Simulation summary

Calculations on rhombohedral Hg₅MgS₆ (R32) with PBEsol (remark: doubtful: it relaxed to a cell whose proportions differ from the given one's by over 8%) yield a bulk modulus B0 of 71 GPa.